DFT results

gaseous In(NH3), name: ammineindium by ωB97X-D3(BJ) => Hirshfeld partial charge on indium -0.15 e, net Hirshfeld charge on coordinated NH₃ 0.15 e, Hirshfeld spin density on In 0.96, ammine ligand spin population (Hirshfeld) 0.04
one copper adatom on a 1×1 commensurate molybdenum overlayer two atomic layers thick on Ta(110) by RPBE (remark: the same calculation in r2SCAN+rVV10 missed its lab check on metal adatoms; the added element's arrangement is assumed) => atomic adsorption energy with respect to the isolated atom (negative means binding) -2.862 eV
gaseous ZrF4(SMe2), name: (dimethyl sulfide)tetrafluorozirconium by ωB97M-V without VV10//ωB97X-D3(BJ) => dipole moment 5.01 D
amorphous mixed oxide of indium, gallium and zinc in the atomic proportions 3:1:2, O atom (neighbours Ga at 1.86 Å (which has 4 O), In at 2.09 Å (5 O), In at 2.13 Å (5 O)), defect-free, quenched sample 5 by LAK ΔSCF on r²SCAN geometries (remark: not checked against measurements; a learned potential made the glass) => O 1s core-level binding energy shift relative to the O average in the defect-free film 0.14 eV
vapor-phase abstraction reaction between CuCl and SiCl₃ that yields a free Cu atom and SiCl₄ by PW6B95-D3(BJ)//ωB97X-D3(BJ) (remark: the same calculation in ωB97M-V missed its lab check on transition metals' reaction enthalpies) => ΔrH(298 K) -94.6 kJ mol⁻¹
aqueous ionization of [Hg(OH)(H₂O)₃]⁺ to [Hg(OH)₂(H₂O)] and H⁺ accompanied by H₂O loss by ωB97M-V/SMD//B3LYP-D4 with 12 explicit outer waters (remark: this method missed its lab check; the method's mean absolute error on like measurements is 1.6 log units) => acid dissociation exponent at 25 °C 4.5, ΔrG° at 25 °C 25.5 kJ mol⁻¹
SiF(a) + H(a) → HF(a) + Si(a) on Mo(110) by r²SCAN+rVV10//rev-vdW-DF2 (remark: not checked against measurements) => surface reaction energy ΔE, each adsorbate in its own cell 2.04 eV
bare NiO(100), reaction Ni* + 2 HCl(g) + 2 NMe3(g) → Ni vacancy holding 2 H + NiCl2(NMe3)2(g) at a top Ni atom (originally bonded to 5 O), 1.38 nm² cell by RPBE//r²SCAN+rVV10 (remark: not checked against measurements) => ΔE_overall per atom removed -1.23 eV
amorphous In-Ga-Zn oxide (In:Ga:Zn = 2:2:1), O atom (bonded to 4 In at 2.18 to 2.27 Å), defect-free, quenched sample 8 by HSE06 on r²SCAN geometries (remark: such values missed their lab check; a learned potential made the glass) => ¹⁷O NMR quadrupolar coupling parameter C_Q -1.25 MHz
gaseous GeMeCl3, name: trichloro(methyl)germane by PBE0-D3(BJ)//ωB97X-D3(BJ) (remark: not checked against measurements) => IE_v 11.08 eV, IP_ad 10.56 eV, adiabatic electron affinity EA_ad 1.28 eV, anion VDE 3.08 eV
amorphous InGaZnO4 of low density (5.53 g/cm³), O atom (bonded to 2 In and 1 Ga; 2.23 Å from the defect) at an O vacancy (charge +2; the missing O was bonded to 2 In, 1 Ga and 1 Zn; nearest metals Ga at 2.0 Å, Zn at 2.0 Å, In at 2.2 Å, In at 2.7 Å and In at 2.8 Å) by HSE06 on r²SCAN geometries (remark: such values missed their lab check; a learned potential made the glass) => ¹⁷O NMR quadrupolar coupling parameter C_Q 7.02 MHz
ordered Hf₀.₅Zr₀.₅O₂ (Pc), Ga substitutional on Hf, net spin 1 μB at charge 0 and 0 μB at charge -1 by r²SCAN (remark: the same atoms are lower as another defect; such barriers missed their lab check, and real ones can be far lower) => classical barrier to electron trapping by the defect in charge state 0, from configuration-coordinate curves 1.82 eV
the reaction CH3CC* → CH3* + C2* on Al-terminated RuAl(100) by harmonic transition-state theory on RPBE//rev-vdW-DF2 => log₁₀ of the forward rate constant kf (s⁻¹) at 200 °C -0.3, log₁₀ of the forward rate constant kf (s⁻¹) at 300 °C 2.0, log₁₀ of the forward rate constant kf (s⁻¹) at 400 °C 3.7, log10(k_rev/s⁻¹) at 300 °C, per site at unit coverages 2.9
an O vacancy in amorphous In-Ga-Zn oxide (In:Ga:Zn = 3:2:1), 174-atom sample no. 3, Fermi level at the conduction band minimum, against ½O2 by HISS (remark: a learned potential made the glass; not checked against measurements; corrected for the glass's own relaxation) => ΔEf(min) + ΔEm(long-range) for charge state +2 4.25 eV
amorphous TiO2 with 4.1 OH per nm², reaction BuPO3H2 → O2P(OH)Bu* + H* (by O-H scission; BuPO3H2 = butylphosphonic acid), 1.46 nm² cell, gas at 10 Pa by transition-state theory on HSE06-D3(BJ)//r²SCAN+rVV10 (remark: r2SCAN+rVV10 missed its lab check on sticking probabilities; one patch of a glass that a learned potential made; the product can fall back, so it assumes a further step that takes 1 s) => lg(r_net / s⁻¹) per site, competing pathways excluded, T = 150 °C 1.0, lg(r_net / s⁻¹) per site, competing pathways excluded, T = 250 °C 0.8, lg(r_net / s⁻¹) per site, competing pathways excluded, T = 350 °C 0.7, lg(r_net / s⁻¹) per site, competing pathways excluded, T = 450 °C -0.5
boron arsenide (BAs) (F4̄3m), (111) intrinsic stacking fault, with 10×10²⁰ free holes per cm³ by HSE06 on r²SCAN geometries (remark: not checked against measurements) => fault energy per unit area 46.7 mJ/m²
sixfold-coordinated site on GaF₃(011̄2), reaction Ga* + 3 F* + Hhfac(g) → Ga vacancy + GaF2(hfac)(g) + HF(g) at a top Ga atom (originally bonded to 6 F), 2.01 nm² cell by r²SCAN+rVV10 (remark: this method missed its lab check on which materials etch) => ΔE_overall per atom removed 3.81 eV
Cl-terminated Si(100)-(2×1), one Cl per dimer atom, etch step (*Si)2(*SiCl)Si• + CH3Cl(g) → (*Si)2(*SiCl)SiCl + CH3(g) (the dangling bond taking Cl from CH3Cl), 1.18 nm² cell by RPBE//r²SCAN+rVV10 (remark: not checked against measurements) => adsorption energy before reaction (negative if bound) 0.09 eV, ΔE_rxn (separated reactants → separated products) -0.13 eV, reaction energy from the separated reactants to the adsorbed products, before desorption -0.08 eV, energy of the desorbed gaseous product relative to its adsorbed state -0.05 eV
gaseous VO(OMe), name: methoxooxovanadium by ωB97M-V//ωB97X-D3(BJ) => ΔE_relax (cation, neutral geometry → cation geometry) -0.78 eV, energy of the relaxed anion relative to the anion at the neutral geometry -0.16 eV
excess Au atom in non-crystalline Ti₃₇Al₂₇C₃₆, relaxed from the largest voids, mean over sites by RPBE on r²SCAN geometries (remark: the same calculation in r2SCAN missed its lab check; a learned potential made the glass; single hops understate the barrier to diffusion) => lowest hopping barrier (single jump) 0.84 eV, insertion energy at the transition state of the easiest hop, with respect to bulk Au 0.50 eV
PH3 adsorbed on β-Si3N4(0001) with 6.0 NH2 and 6.0 NH per nm², coverage 0.67 per nm², intact by ωB97M-V//r²SCAN+rVV10 (remark: not checked against measurements) => E_ads (negative for stable adsorption) -0.26 eV
gas-phase reaction Ti(OiPr)4 + NH3 → Ti(NH2)(OiPr)3 + iPrOH by r²SCAN-D4//PBE0-D3(BJ) (remark: not checked against measurements) => ΔH_rxn at 298 K 76.8 kJ mol⁻¹
polar orthorhombic (Pca21) Hf₀.₅Zr₀.₅O₂ with Y on 3.12% of the cation sites and Ta on 3.12% of the cation sites, stress-free, one quasi-random Hf15Zr15YTaO64 cell, single domain, axis 1 the long one and 3 along the polarization as counted from fluorite by r²SCAN (remark: not checked against measurements) => piezoelectric strain coefficient d33 -1.8 pm/V, piezoelectric strain coefficient d31 -4.3 pm/V, piezoelectric strain coefficient d32 -2.2 pm/V, piezoelectric strain coefficient d15 -3.7 pm/V, piezoelectric strain coefficient d24 7.6 pm/V, substrate-clamped piezoelectric response d33,f along c -3.66 pm/V
gaseous PCl2(OSiMe3), name: dichloro(trimethylsiloxy)phosphine by binary-encounter-Bethe (BEB) theory on Hartree-Fock orbitals with an ωB97M-V threshold (remark: not checked against measurements) => total electron-impact ionization cross section Q_ion(10 eV) 0.0321 Å², total electron-impact ionization cross section Q_ion(12 eV) 0.362 Å², total electron-impact ionization cross section Q_ion(15 eV) 2.07 Å², total electron-impact ionization cross section Q_ion(20 eV) 6.97 Å², total electron-impact ionization cross section Q_ion(30 eV) 14.1 Å², total electron-impact ionization cross section Q_ion(50 eV) 20.1 Å²